DFT results

At the PET-OMAD-S (machine-learned potential) level, the H$_\text{i}$ (q = 0) defect in PtInF$_6$ in P-1 (32-atom simulation cell, with respect to the elemental phases) shows a formation enthalpy of -1.51 eV.
According to MACE-MPA-0 (machine-learned potential), the Te$_\text{i}$ (q = 0) defect in La$_2$BiSbTe$_2$ in P-4m2 (24-atom simulation cell, with respect to the elemental phases) has a formation enthalpy of 2.75 eV.
According to DFT (r2SCAN), the V$_\text{Ti}$ (q = 0) defect (site 2 of 3) in ordered Hf$_{0.25}$Ti$_{0.75}$O$_2$ in Cm (36-atom simulation cell, with respect to the elemental phases) has a formation enthalpy of 16.53 eV.
At the BEEF-vdW level, the V$_\text{Pd}$ (q = 0) defect (next to 3 Cu, 1 Ni and 8 Pd) in Pd$_6$NiCu in C2/m (32-atom simulation cell, with respect to the elemental phases) (remark: doubtful: it includes the strain energy of another functional's geometry) shows a formation enthalpy of 0.89 eV.
According to DFT (r2SCAN), the As$_\text{In}$ (q = 0) defect (next to 4 Sb) in ordered In$_{0.5}$Al$_{0.5}$As$_{0.5}$Sb$_{0.5}$ in Cm (32-atom simulation cell, with respect to the elemental phases) has a formation enthalpy of 1.42 eV.
At the DFT (r2SCAN) level, the V$_\text{Te}$ (q = 0) defect (site 2 of 2) in Ge$_6$S$_3$SeTe$_2$ in Pm (24-atom simulation cell, with respect to the elemental phases) (remark: doubtful: it includes the strain energy of another functional's geometry) shows a formation enthalpy of 1.60 eV.
At the vdW-DF-cx level, the V$_\text{Hf}$ (q = 0) defect in ordered Hf$_2$Ge$_{0.5}$Si$_{0.5}$ in I422 (24-atom simulation cell, with respect to the elemental phases) (remark: doubtful: it includes the strain energy of another functional's geometry) shows a formation enthalpy of 4.47 eV.
At the MACE-MPA-0 (machine-learned potential) level, the V$_\text{Ga}$ (q = 0) defect in MnAu$_2$Ga in Fm-3m (32-atom simulation cell, with respect to the elemental phases) shows a formation enthalpy of 0.76 eV.
According to DFT (PBEsol), the V$_\text{O}$ (q = 0) defect (next to 3 Sc and 1 Y) in Y$_4$Sc$_2$O$_9$ in C2/m (30-atom simulation cell, with respect to the elemental phases) has a formation enthalpy of 6.27 eV.
At the hybrid DFT (HSE06) level, the Ba$_\text{Sr}$ (q = 0) defect (12-fold site) in BaSr$_8$As$_6$ in R-3 (30-atom simulation cell, with respect to the elemental phases) (remark: doubtful: it includes the strain energy of another functional's geometry) shows a formation enthalpy of 0.02 eV.
According to PET-MAD-S 1.6 (machine-learned potential), the V$_\text{Cu}$ (q = 0) defect in Au$_6$Cu$_2$Ga in C2/m (36-atom simulation cell, with respect to the elemental phases) has a formation enthalpy of 0.25 eV.
At the BLYP level, a neutral O interstitial in Y3Sc2In2N7 in Imm2 (28-atom cell, from the pure elements) (remark: doubtful: it includes the strain energy of another functional's geometry) shows a formation enthalpy of 0.44 eV.
According to DFT (PBEsol), a neutral O vacancy (site 2 of 2) in SrCaTi2O6 in I-42m (40-atom cell, from the pure elements) (remark: doubtful) has a formation enthalpy of 5.49 eV.
At the r2SCAN+SOC level, a neutral H interstitial in RuRh2Al3 in P4/mmm (24-atom cell, from the pure elements) shows a formation enthalpy of 0.54 eV.
At the PET-OMat-S (machine-learned potential) level, a neutral Pd vacancy (site 2 of 2) in TiPd6Ni in P4/mmm (32-atom cell, from the pure elements) shows a formation enthalpy of 1.63 eV.
According to MACE-MPA-0 (machine-learned potential), a neutral Zn vacancy (next to 2 Rh and 10 Zn) in RhZn7 in Fm-3m (32-atom cell, Rh-rich) has a formation enthalpy of 0.44 eV.
At the PET-OMat-S (machine-learned potential) level, a neutral C vacancy (site 2 of 3) in HfZr5C5 in P-1 (33-atom cell, from the pure elements) shows a formation enthalpy of 1.38 eV.
According to WC, the V$_\text{Ca}$ (q = 0) defect in CaMgF$_4$ in C2/c (24-atom simulation cell, with respect to the elemental phases) (remark: doubtful: it includes the strain energy of another functional's geometry) has a formation enthalpy of 14.17 eV.
At the TM level, the Ti$_\text{Hf}$ (q = 0) defect in HfWTi$_3$C$_5$ in R3m (40-atom simulation cell, with respect to the elemental phases) (remark: doubtful: it includes the strain energy of another functional's geometry) shows a formation enthalpy of 0.17 eV.
According to PET-OMat-S (machine-learned potential), the V$_\text{La}$ (q = 0) defect (next to 2 Au and 5 Pt) in La$_4$Pt$_3$Au in Pmm2 (32-atom simulation cell, with respect to the elemental phases) has a formation enthalpy of 2.79 eV.
According to r2SCAN+SOC, a neutral Sc-on-Al antisite in Sc3AgAl3Ge2 in P31m (27-atom cell, from the pure elements) has a formation enthalpy of 0.30 eV.
At the hybrid DFT (HSE06) level, the V$_\text{Ni}$ (q = 0) defect in Hf$_3$Ni$_4$Si$_4$ in Immm (33-atom simulation cell, with respect to the elemental phases) (remark: doubtful: it includes the strain energy of another functional's geometry) shows a formation enthalpy of 2.23 eV.
According to DFT (PBEsol), the V$_\text{Pb}$ (q = 0) defect (site 1 of 3) in ordered PbSe$_{0.6}$Te$_{0.4}$ in Immm (30-atom simulation cell, with respect to the elemental phases) has a formation enthalpy of 2.00 eV.
At the DFT (PBEsol) level, the V$_\text{Cd}$ (q = 0) defect (site 2 of 3) in ordered Mg$_{0.25}$Cd$_{0.75}$Se$_{0.25}$Te$_{0.75}$ in Pmm2 (32-atom simulation cell, with respect to the elemental phases) shows a formation enthalpy of 2.81 eV.
According to hybrid DFT (HSE06), the V$_\text{Ru}$ (q = 0) defect (8-fold site) in Hf$_3$Ru$_4$Al in R-3m (32-atom simulation cell, with respect to the elemental phases) (remark: doubtful: it includes the strain energy of another functional's geometry) has a formation enthalpy of 2.70 eV.
According to DFT-LDA, a neutral In vacancy (site 6 of 6) in In3N2P in P3m1 (36-atom cell, from the pure elements) (remark: doubtful: it includes the strain energy of another functional's geometry) has a formation enthalpy of 4.91 eV.
At the r2SCAN+SOC level, a neutral Y vacancy (site 1 of 2) in Y3AgGa12 in P4/mmm (32-atom cell, from the pure elements) (remark: doubtful: it includes the strain energy of another functional's geometry) shows a formation enthalpy of 3.21 eV.
At the DFT (r2SCAN) level, the V$_\text{W}$ (q = 0) defect (site 1 of 2) in ordered Ta$_{0.5}$Nb$_{0.5}$WSe$_4$ in P3m1 (36-atom simulation cell, with respect to the elemental phases) (remark: doubtful: it includes the strain energy of another functional's geometry) shows a formation enthalpy of 4.94 eV.
According to MACE-MPA-0 (machine-learned potential), the P$_\text{As}$ (q = 0) defect (site 2 of 3) in ordered Ga$_{0.2}$Al$_{0.8}$P$_{0.4}$As$_{0.6}$ in R3m (70-atom simulation cell, with respect to the elemental phases) has a formation enthalpy of -0.32 eV.
At the hybrid DFT (HSE06) level, the V$_\text{Au}$ (q = 0) defect in Ba$_2$SrAu in P4/mmm (32-atom simulation cell, with respect to the elemental phases) (remark: doubtful: it includes the strain energy of another functional's geometry) shows a formation enthalpy of 1.55 eV.
According to TM, a neutral Pt vacancy (next to 3 Pt) in La2Pt3Sn in P63/mmc (36-atom cell, from the pure elements) (remark: doubtful: it includes the strain energy of another functional's geometry) has a formation enthalpy of 1.52 eV.
According to r2SCAN+SOC, the V$_\text{Ge}$ (q = 0) defect (site 7 of 11) in ordered Ge$_{2.75}$Si$_{0.25}$C in Pm (48-atom simulation cell, with respect to the elemental phases) (remark: doubtful: it includes the strain energy of another functional's geometry) has a formation enthalpy of 0.36 eV.